DFT results

1. CH<sub>3</sub>CCHC* → CH<sub>2</sub>CCHC* + H* on the Sc/Si-terminated ScSi(010) surface (lattice constants c < a < b): harmonic transition-state theory on rev-vdW-DF2 (remark: this method missed its lab check on barriers) log10(k<sub>f</sub>/s⁻¹) at 200 °C 1.8, log10(k<sub>f</sub>/s⁻¹) at 300 °C 3.7, log10(k<sub>f</sub>/s⁻¹) at 400 °C 5.0, log10(k<sub>rev</sub>/s⁻¹) at 300 °C, per site at unit coverages 6.4
2. reaction MoO2(acac)2* → MoO(acac)2* + O* on Mo(110) precovered with 4.6 NH per nm², 1.75 nm² cell, acac: acetylacetonate: harmonic transition-state theory on RPBE//rev-vdW-DF2 (remark: the barrier may be too high, as the path starts above the reactants' lowest state; the layer rearranges into a higher form than its reference, and a lower one may exist; may be too fast, as any rise to the separated fragments isn't counted) log10(k<sub>f</sub>/s⁻¹) at 200 °C 7.7, log10(k<sub>f</sub>/s⁻¹) at 300 °C 8.7, log10(k<sub>f</sub>/s⁻¹) at 400 °C 9.4, log10 γ (reaction probability per gas-phase collision with the surface, no blocking by the layer, 300 °C) 0.0
3. elementary step Si<sub>2</sub>H<sub>6</sub>* → SiH<sub>3</sub>SiH<sub>2</sub>* + H* on the Si termination of Mo<sub>3</sub>Si(110) at 5.9 nm⁻² I precoverage, 1.35 nm² of surface per periodic cell: harmonic transition-state theory on r2SCAN+rVV10//rev-vdW-DF2 (remark: the same calculation in rev-vdW-DF2 missed its lab check on clean surfaces' barriers; it may split as it lands; getting through the layer probably has a higher barrier) log10(k<sub>f</sub>/s⁻¹) at 200 °C 7.2, log10(k<sub>f</sub>/s⁻¹) at 300 °C 7.8, log10(k<sub>f</sub>/s⁻¹) at 400 °C 8.2
4. bond-breaking step RhF<sub>6</sub>* → RhF<sub>5</sub>* + F* on fluorine-precovered rhodium (111), 9.9 F nm⁻², 1.01 nm² of surface per periodic cell: harmonic transition-state theory on rev-vdW-DF2 (remark: this method missed its lab check on clean surfaces' barriers; may be too fast, as any rise to the separated fragments isn't counted) log10(k<sub>f</sub>/s⁻¹) at 200 °C -0.9, log10(k<sub>f</sub>/s⁻¹) at 300 °C 1.5, log10(k<sub>f</sub>/s⁻¹) at 400 °C 3.2
5. reaction Ni(CH2CHCH2)(Cp)* → Ni(CH2CHCH2)* + (Cp)* on Ni-terminated δ-Ni2Si(100) (axes b < a < c) precovered with 13.4 Si per nm², 1.05 nm² of surface per periodic cell: harmonic transition-state theory on optB88-vdW//rev-vdW-DF2 (remark: the same calculation in rev-vdW-DF2 missed its lab check on clean surfaces' barriers; the surface itself rearranges; DFT didn't follow the whole path; may be too fast, as any rise to the separated fragments isn't counted) log10(k<sub>f</sub>/s⁻¹) at 200 °C 7.7, log10(k<sub>f</sub>/s⁻¹) at 300 °C 8.6, log10(k<sub>f</sub>/s⁻¹) at 400 °C 9.3
6. surface reaction CCCH<sub>2</sub>CH<sub>2</sub>CHO_ads → CCCH<sub>2</sub>CH<sub>2</sub>CO_ads + H_ads on single-crystal Ir(100): harmonic transition-state theory on optB88-vdW//rev-vdW-DF2 (remark: the same calculation in rev-vdW-DF2 missed its lab check on barriers) log10(k<sub>f</sub>/s⁻¹) at 200 °C 13.0, log10(k<sub>f</sub>/s⁻¹) at 300 °C 13.1, log10(k<sub>f</sub>/s⁻¹) at 400 °C 13.1, log10(k<sub>rev</sub>/s⁻¹) at 300 °C, per site at unit coverages 5.9
7. elementary step AlF<sub>3</sub>* + * → AlF<sub>2</sub>* + F* on Ni<sub>2</sub>Al<sub>3</sub>(10-11) with Al termination: harmonic transition-state theory on rev-vdW-DF2 (remark: this method missed its lab check on barriers) log10(k<sub>f</sub>/s⁻¹) at 200 °C 5.0, log10(k<sub>f</sub>/s⁻¹) at 300 °C 6.4, log10(k<sub>f</sub>/s⁻¹) at 400 °C 7.5, log10(k<sub>rev</sub>/s⁻¹) at 300 °C, per site at unit coverages 9.1, log10 of the reactive sticking coefficient at 300 °C 0.0
8. reaction HCOOH* → HCO* + OH* on Ru(10-15) precovered with 2.4 Me-amd per nm², 1.69 nm² cell, Me-amd: N,N'-dimethylacetamidinate: harmonic transition-state theory on optB88-vdW//rev-vdW-DF2 (remark: the same calculation in rev-vdW-DF2 missed its lab check on clean surfaces' barriers) log10(k<sub>f</sub>/s⁻¹) at 200 °C 10.4, log10(k<sub>f</sub>/s⁻¹) at 300 °C 10.6, log10(k<sub>f</sub>/s⁻¹) at 400 °C 10.8
9. the reaction SiH3N(CH3)2* → SiH2N(CH3)2* + H* on Si-terminated TaSi2(10-12) precovered with 6.5 I per nm², 1.53 nm² cell: harmonic transition-state theory on rev-vdW-DF2 (remark: this method missed its lab check on clean surfaces' barriers; the surface itself rearranges; an adsorbed state may be short-lived; it may split as it lands; the search may have missed a lower arrangement of the layer; may be too fast, as any rise to the separated fragments isn't counted) log10(k<sub>f</sub>/s⁻¹) at 200 °C -8.7, log10(k<sub>f</sub>/s⁻¹) at 300 °C -5.6, log10(k<sub>f</sub>/s⁻¹) at 400 °C -3.4
10. elementary step CHC* → C2* + H* on the Al/Cu-terminated θ-CuAl<sub>2</sub>(101) surface: harmonic transition-state theory on rev-vdW-DF2 (remark: this method missed its lab check on barriers; the surface itself rearranges) log10(k<sub>f</sub>/s⁻¹) at 200 °C -0.6, log10(k<sub>f</sub>/s⁻¹) at 300 °C 1.8, log10(k<sub>f</sub>/s⁻¹) at 400 °C 3.5, log10(k<sub>rev</sub>/s⁻¹) at 300 °C, per site at unit coverages 5.0
11. the reaction CCHCHCHCCHCHC* + O* → CCHCHCCCHCHC* + OH* on Pt(111): harmonic transition-state theory on r2SCAN+rVV10//rev-vdW-DF2 (remark: the same calculation in rev-vdW-DF2 missed its lab check on barriers) log10 of the site-normalized forward rate constant in s⁻¹ at unit coverages, 200 °C -0.2, log10 of the site-normalized forward rate constant in s⁻¹ at unit coverages, 300 °C 2.1, log10 of the site-normalized forward rate constant in s⁻¹ at unit coverages, 400 °C 3.7, log10(k<sub>rev</sub>/s⁻¹) at 300 °C, per site at unit coverages 3.3
12. reaction Ti(CH3CH(CH3)O)2* → TiO(CH3CH(CH3)O)* + CH3CHCH3* on N/Ti-terminated TiN(100): harmonic transition-state theory on rev-vdW-DF2 (remark: this method missed its lab check on barriers; the barrier may be too low, as DFT didn't follow the whole path) log10(k<sub>f</sub>/s⁻¹) at 200 °C 0.8, log10(k<sub>f</sub>/s⁻¹) at 300 °C 3.0, log10(k<sub>f</sub>/s⁻¹) at 400 °C 4.6, log10(k<sub>rev</sub>/s⁻¹) at 300 °C, per site at unit coverages 0.4
13. SiHCl<sub>3</sub>* → SiHCl<sub>2</sub>* + Cl* elementary reaction on Si-terminated MnP-type RhSi ((011) facet, axes b < a < c) with an F precoverage of 10.1 per nm², 1.58 nm² of surface per periodic cell: harmonic transition-state theory on optB88-vdW//rev-vdW-DF2 (remark: the same calculation in rev-vdW-DF2 missed its lab check on clean surfaces' barriers; the surface itself rearranges; the layer rearranges into a lower form than its reference; the layer has a lower arrangement that the search missed; counts from the reactant's rearranged layer; the top may be too high, as its layer is in a higher form than the reactant's; may include a further rebuilding of the surface) log10(k<sub>f</sub>/s⁻¹) at 200 °C -9.3, log10(k<sub>f</sub>/s⁻¹) at 300 °C -5.6, log10(k<sub>f</sub>/s⁻¹) at 400 °C -3.0
14. the reaction SiH4* → SiH3* + H* on Ni/Si-terminated NiSi(111) precovered with 8.6 CO per nm², 1.16 nm² cell: harmonic transition-state theory on optB88-vdW//rev-vdW-DF2 (remark: the same calculation in rev-vdW-DF2 missed its lab check on clean surfaces' barriers; the surface itself rearranges; the layer rearranges into a higher form than its reference, and a lower one may exist; the barrier may be too low, as DFT didn't follow the whole path) log10(k<sub>f</sub>/s⁻¹) at 200 °C -2.7, log10(k<sub>f</sub>/s⁻¹) at 300 °C -0.3, log10(k<sub>f</sub>/s⁻¹) at 400 °C 1.4, log10(k<sub>rev</sub>/s⁻¹) at 300 °C, per site at unit coverages -2.3, log10 γ (reaction probability per gas-phase collision with the surface, no blocking by the layer, 300 °C) -11.6
15. dissociation of adsorbed COOH into adsorbed CO<sub>2</sub> and H on the Si/Ti-terminated Ti<sub>5</sub>Si<sub>3</sub>(0001) surface: harmonic transition-state theory on r2SCAN+rVV10//rev-vdW-DF2 (remark: the same calculation in rev-vdW-DF2 missed its lab check on barriers; run without spin, with rev-vdW-DF2's change with spin added; the program warned about an electronic state) log10(k<sub>f</sub>/s⁻¹) at 200 °C 6.3, log10(k<sub>f</sub>/s⁻¹) at 300 °C 7.5, log10(k<sub>f</sub>/s⁻¹) at 400 °C 8.4, log10(k<sub>rev</sub>/s⁻¹) at 300 °C, per site at unit coverages -8.5
16. the reaction Si2H6* → SiH3SiH2* + H* on Ru/Si-terminated CsCl-type RuSi(110) precovered with 7.2 Cl per nm², 0.97 nm² cell: harmonic transition-state theory on r2SCAN+rVV10//rev-vdW-DF2 (remark: the same calculation in rev-vdW-DF2 missed its lab check on clean surfaces' barriers; the surface itself rearranges; the layer rearranges into a higher form than its reference, and a lower one may exist) log10(k<sub>f</sub>/s⁻¹) at 200 °C 3.5, log10(k<sub>f</sub>/s⁻¹) at 300 °C 5.2, log10(k<sub>f</sub>/s⁻¹) at 400 °C 6.3
17. bond cleavage in SiH<sub>3</sub>SiHSiH<sub>3</sub>* to yield SiH<sub>3</sub>SiH* and SiH<sub>3</sub>* on the Si-terminated HfSi(210) slab (bulk cell with b < c < a): harmonic transition-state theory on r2SCAN+rVV10//rev-vdW-DF2 (remark: the same calculation in rev-vdW-DF2 missed its lab check on barriers) log10(k<sub>f</sub>/s⁻¹) at 200 °C 7.0, log10(k<sub>f</sub>/s⁻¹) at 300 °C 8.0, log10(k<sub>f</sub>/s⁻¹) at 400 °C 8.7
18. reaction Cu(P(CH3)3)(Cp)* → Cu(P(CH3)3)* + (Cp)* on Cu(111): harmonic transition-state theory on rev-vdW-DF2 (remark: this method missed its lab check on barriers; no saddle, as the path falls straight to the products) log10(k<sub>f</sub>/s⁻¹) at 200 °C 11.6, log10(k<sub>f</sub>/s⁻¹) at 300 °C 11.7, log10(k<sub>f</sub>/s⁻¹) at 400 °C 11.7, log10(k<sub>rev</sub>/s⁻¹) at 300 °C, per site at unit coverages 9.6, log10 of the reactive sticking coefficient at 300 °C 0.0
19. decomposition SiH<sub>3</sub>N(CH<sub>3</sub>)<sub>2</sub>* → N(CH<sub>3</sub>)<sub>2</sub>* + SiH<sub>3</sub>* at 0.6 iPr-dad nm⁻² precoverage on Co/Si-terminated CoSi(100), 1.56 nm² cell, iPr-dad: 1,4-diisopropyl-1,4-diazabutadiene: harmonic transition-state theory on optB88-vdW//rev-vdW-DF2 (remark: the same calculation in rev-vdW-DF2 missed its lab check on clean surfaces' barriers; it may split as it lands; only an estimate, as no saddle converged; may be too fast, as any rise to the separated fragments isn't counted) log10(k<sub>f</sub>/s⁻¹) at 200 °C 2.9, log10(k<sub>f</sub>/s⁻¹) at 300 °C 4.7, log10(k<sub>f</sub>/s⁻¹) at 400 °C 6.0
20. elementary step Rh(CH<sub>2</sub>CHCH<sub>2</sub>)(CO)<sub>2</sub>* → Rh(CH<sub>2</sub>CHCH<sub>2</sub>)(CO)* + CO* over the Al/Rh termination of RhAl(110) after deposition of 15.8 Al atoms per nm², 1.01 nm² of surface per periodic cell: harmonic transition-state theory on RPBE//rev-vdW-DF2 (remark: the surface itself rearranges; may be too fast, as any rise to the separated fragments isn't counted) log10(k<sub>f</sub>/s⁻¹) at 200 °C 7.9, log10(k<sub>f</sub>/s⁻¹) at 300 °C 8.7, log10(k<sub>f</sub>/s⁻¹) at 400 °C 9.3, log10 of the reactive sticking coefficient at 300 °C -6.2
21. the reaction Al(CH3CH(CH2)CH3)3* + RuCl2(CO)3* → Al(CH3CH(CH2)CH3)3Cl* + RuCl(CO)3* on Al/Ru-terminated RuAl(110): harmonic transition-state theory on rev-vdW-DF2 (remark: this method missed its lab check on barriers; close to its periodic image, so may depend on the cell's size; a much lower path may exist; only an estimate, as no saddle converged) log10 of the site-normalized forward rate constant in s⁻¹ at unit coverages, 200 °C -21.9, log10 of the site-normalized forward rate constant in s⁻¹ at unit coverages, 300 °C -15.7, log10 of the site-normalized forward rate constant in s⁻¹ at unit coverages, 400 °C -11.3, log10(k<sub>rev</sub>/s⁻¹) at 300 °C, per site at unit coverages -13.8
22. reaction Ni(tmeda)Cl2* → Ni(CH3N(CH2)CH2CH2N(CH3)CH3)Cl2* + H* on Al/Ni-terminated NiAl(110) precovered with 11.0 H per nm², 1.64 nm² cell, tmeda: tetramethylethylenediamine: harmonic transition-state theory on rev-vdW-DF2 (remark: this method missed its lab check on clean surfaces' barriers; may be too fast, as any rise to the separated fragments isn't counted) log10(k<sub>f</sub>/s⁻¹) at 200 °C -3.7, log10(k<sub>f</sub>/s⁻¹) at 300 °C -0.9, log10(k<sub>f</sub>/s⁻¹) at 400 °C 1.0
23. the reaction SiH4* → SiH3* + H* on Si-terminated tetragonal MoSi2(112) precovered with 4.8 Cl per nm², 1.24 nm² cell: harmonic transition-state theory on RPBE//rev-vdW-DF2 (remark: the saddle has no imaginary mode on a rigid slab; the reactant is unbound in this method, so this means little) log10(k<sub>f</sub>/s⁻¹) at 200 °C 4.0, log10(k<sub>f</sub>/s⁻¹) at 300 °C 5.2, log10(k<sub>f</sub>/s⁻¹) at 400 °C 6.0
24. elementary step SiHCl<sub>3</sub>* → SiCl<sub>3</sub>* + H* on the Si termination of NbSi<sub>2</sub>(10-12) at 16.3 nm⁻² F precoverage, 1.53 nm² of surface per periodic cell: harmonic transition-state theory on rev-vdW-DF2 (remark: this method missed its lab check on clean surfaces' barriers; the surface itself rearranges; the layer has a lower arrangement that the search missed; the barrier may be too high, as the path starts above the reactants' lowest state; the layer rearranges into a higher form than its reference, and a lower one may exist; may include a further rebuilding of the surface; may be too fast, as any rise to the separated fragments isn't counted) log10(k<sub>f</sub>/s⁻¹) at 200 °C -24.0, log10(k<sub>f</sub>/s⁻¹) at 300 °C -17.8, log10(k<sub>f</sub>/s⁻¹) at 400 °C -13.4
25. the reaction Al(CH3)3* → Al(CH3)2* + CH3* on Al-terminated Al3Ta(110) precovered with 3.6 N(CH3)2 per nm², 1.4 nm² cell: harmonic transition-state theory on r2SCAN+rVV10//rev-vdW-DF2 (remark: the same calculation in rev-vdW-DF2 missed its lab check on clean surfaces' barriers; it may split as it lands; the saddle has no imaginary mode on a rigid slab; the layer rearranges into a higher form than its reference, and a lower one may exist; the barrier may be too low, as DFT didn't follow the whole path; the saddle is mainly another motion than the bond's breaking) log10(k<sub>f</sub>/s⁻¹) at 200 °C 1.7, log10(k<sub>f</sub>/s⁻¹) at 300 °C 3.1, log10(k<sub>f</sub>/s⁻¹) at 400 °C 4.1
26. reaction Pt(CH3)3(Cp)* → Pt(CH3)2(Cp)* + CH3* on Si-terminated PtSi(011) (axes b < a < c) precovered with 3.8 CH3 per nm², 1.58 nm² of surface per periodic cell: harmonic transition-state theory on optB88-vdW//rev-vdW-DF2 (remark: the same calculation in rev-vdW-DF2 missed its lab check on clean surfaces' barriers; the saddle is mainly another motion than the bond's breaking; may be too fast, as any rise to the separated fragments isn't counted) log10(k<sub>f</sub>/s⁻¹) at 200 °C 4.4, log10(k<sub>f</sub>/s⁻¹) at 300 °C 5.9, log10(k<sub>f</sub>/s⁻¹) at 400 °C 7.0, log10 γ (reaction probability per gas-phase collision with the surface, no blocking by the layer, 300 °C) 0.0
27. bond-breaking step SiFN(CH<sub>3</sub>)<sub>2</sub>* → N(CH<sub>3</sub>)<sub>2</sub>* + SiF* on C54-TiSi<sub>2</sub>(131) (a < b < c) terminated in Si/Ti: harmonic transition-state theory on r2SCAN+rVV10//rev-vdW-DF2 (remark: the same calculation in rev-vdW-DF2 missed its lab check on barriers) log10(k<sub>f</sub>/s⁻¹) at 200 °C 8.7, log10(k<sub>f</sub>/s⁻¹) at 300 °C 9.5, log10(k<sub>f</sub>/s⁻¹) at 400 °C 10.1, log10(k<sub>rev</sub>/s⁻¹) at 300 °C, per site at unit coverages 11.5
28. SiH<sub>2</sub>SiH(ads) → SiH<sub>2</sub>(ads) + SiH(ads) on mixed-terminated (Co/Si) CoSi<sub>2</sub>(110): harmonic transition-state theory on r2SCAN+rVV10//rev-vdW-DF2 (remark: the same calculation in rev-vdW-DF2 missed its lab check on barriers; the barrier may be far too high, as the path may not begin at the reactant's lowest pose; no saddle, as the path falls straight to the products) log10(k<sub>f</sub>/s⁻¹) at 200 °C 4.1, log10(k<sub>f</sub>/s⁻¹) at 300 °C 5.7, log10(k<sub>f</sub>/s⁻¹) at 400 °C 6.9, log10(k<sub>rev</sub>/s⁻¹) at 300 °C, per site at unit coverages 4.8
29. reaction WO2Cl2* + Si* → WO2Cl* + SiCl* on Si-terminated tetragonal WSi2(112) precovered with 12.9 O per nm², 1.24 nm² of surface per periodic cell: harmonic transition-state theory on rev-vdW-DF2 (remark: this method missed its lab check on clean surfaces' barriers; the surface itself rearranges; an adsorbed state may be short-lived; it may split as it lands; the layer rearranges into a higher form than its reference, and a lower one may exist; the barrier may be far too high, as the path may not begin at the reactant's lowest pose; may include a further rebuilding of the surface; only an estimate, as no saddle converged) log10 of the site-normalized forward rate constant in s⁻¹ at unit coverages, 200 °C -26.5, log10 of the site-normalized forward rate constant in s⁻¹ at unit coverages, 300 °C -19.9, log10 of the site-normalized forward rate constant in s⁻¹ at unit coverages, 400 °C -15.3
30. adsorbed CHCOH → adsorbed CCOH + adsorbed H on η2-CuAl(001) with Al/Cu termination, lattice axes labelled so that b < c < a: harmonic transition-state theory on r2SCAN+rVV10//rev-vdW-DF2 (remark: the same calculation in rev-vdW-DF2 missed its lab check on barriers) log10(k<sub>f</sub>/s⁻¹) at 200 °C -0.8, log10(k<sub>f</sub>/s⁻¹) at 300 °C 1.6, log10(k<sub>f</sub>/s⁻¹) at 400 °C 3.3, log10(k<sub>rev</sub>/s⁻¹) at 300 °C, per site at unit coverages 4.5, log10 of the reactive sticking coefficient at 300 °C 0.0